First-principles data

optB88-vdW//rev-vdW-DF2 predicts that the reaction Ru(CH2CHCHCH2)(PhEt)* → Ru(CH2CHCHCH)(PhEt)* + H* on Ru(0001) (PhEt: ethylbenzene) (remark: this method puts whole depositions too far uphill; a bond is so stretched that an adsorbate may be little more than its pieces) has an energy change of the surface reaction, each species adsorbed on its own of -0.70 eV.
r²SCAN+rVV10//rev-vdW-DF2 predicts that the reaction hfac* → CF3C(O)CC(CF3)O* + H* on Al/Cu-terminated θ-CuAl2(101) (hfac: hexafluoroacetylacetonate) (remark: not checked against measurements; the surface itself rearranges) has an energy change of the surface reaction, each species adsorbed on its own of 0.22 eV.